formula	symmetry	case	method	remark	result
BaAgAs	No. 194	+1.5% uniaxial strain along [0001], other dimensions held	TPSS	-	total energy per atom referenced to zero strain 1.090 meV/atom; uniaxial stress (+ tensile, − compressive) 0.906 GPa
Ag3Cu2NiSn2	Pmm2	-1% biaxial strain in the (010) plane	PBEsol	doubtful	total energy per atom referenced to zero strain 1.761 meV/atom
TaNbSe2S2I4	-	sheet, +1.5% uniaxial strain in its plane, at right angles to a shortest lattice vector	PET-OMAD-S (machine-learned potential)	-	total energy per atom referenced to zero strain 0.965 meV/atom; uniaxial stress as force per unit width (positive for tension) 0.512 N/m
SnSi3Ge4	No. 38	-1% biaxial strain in the (010) plane	GFN1-xTB (tight binding)	-	total energy per atom referenced to zero strain 1.936 meV/atom; average of the two in-plane principal stresses (tension taken as positive) -1.284 GPa
La4Y2O9	No. 12	+1% biaxial strain in the (001) plane	MACE-MPA-0 (machine-learned potential)	-	total energy per atom referenced to zero strain 0.661 meV/atom; average of the two in-plane principal stresses (tension taken as positive) 0.658 GPa
ScAlN2	No. 12	-2% uniaxial strain along [001]	PBEsol	-	total energy per atom referenced to zero strain 4.856 meV/atom; uniaxial stress (+ tensile, − compressive) -8.033 GPa
T′-phase Pr2CuO4	-	-0.5% biaxial strain in the (001) plane	MACE-MPA-0 (machine-learned potential)	-	total energy per atom referenced to zero strain 0.710 meV/atom; average of the two in-plane principal stresses (tension taken as positive) -1.601 GPa
wurtzite AlN	-	+1.6% uniaxial strain along [0001], other dimensions held	PET-OMat-S (machine-learned potential)	-	total energy per atom referenced to zero strain 3.021 meV/atom; uniaxial stress (+ tensile, − compressive) 5.726 GPa